r²SCAN predicts that an O atom (bonded to 2 Ga and 1 Zn; 3.17 Å from the defect) at interstitial H (charge -1; as a hydroxyl; nearest metals Zn at 2.3 Å, Zn at 2.5 Å, Zn at 2.6 Å, Zn at 2.6 Å and Ga at 2.8 Å) in amorphous Ga-Zn oxide (Ga:Zn = 1:1) (remark: not checked against measurements; a learned potential made the glass; metals trap two of the electrons; without the cell's charged background, about 0.2 eV higher per unit of positive charge; with the core hole its sign may differ) has an initial-state O 1s core-level binding energy shift relative to the O average in the defect-free film of 0.20 eV and an initial-state ΔBE(O 1s) vs. the same atom without the defect of -0.19 eV.